{"formula": "gaseous Pt(OH)2F4", "xc": "r2SCAN-D4//ωB97X-D3(BJ)", "remark": "the singlet is spin-contaminated, so the true gap may be twice this; strong spin-orbit coupling is left out", "relative energy of the singlet (triplet taken as zero) [kJ/mol]": 10.4}
{"formula": "gaseous Mo(NH2NH)I3", "xc": "r2SCAN-D4//ωB97X-D3(BJ)", "remark": "the singlet is spin-contaminated, so the true gap may be twice this", "relative energy of the singlet (triplet taken as zero) [kJ/mol]": 37.3}